{"formula": "cleavage of hydrogen from surface-bound C2H5, with C2H4 and H both staying adsorbed, on NbSi2(10-12) terminated by silicon", "xc": "RPBE//rev-vdW-DF2", "remark": "the barrier may be too low, as DFT didn't follow the whole path", "activation barrier relative to the adsorbed reactant [eV]": 1.68}
{"formula": "O-precovered Ru(0001) (0.25 ML, hcp sites, 2×2)", "case": "Cl atom (bonded to Si, and to Ru of the surface) of intact adsorbed SiMe3Cl, coverage 0.99 per nm²", "xc": "PBEsol ΔSCF on r2SCAN+rVV10 geometries", "remark": "its lab check passed, but had no case like this; at best metastable, as a reacted form is lower", "Cl 2p3/2 BE (vs. EF, one-point calibration to experiment) [eV]": 199.53}